Within r²SCAN, BaZnTe2O7 [Ama2] (remark: signs depend on the cell's orientation) is found to have a piezoelectric strain coefficient (d15) of -1.0 pC/N, a piezoelectric strain coefficient (d24) of -3.6 pC/N, a piezoelectric strain coefficient (d31) of -2.2 pC/N, a piezoelectric strain coefficient (d32) of -0.2 pC/N and a piezoelectric strain coefficient (d33) of 2.9 pC/N.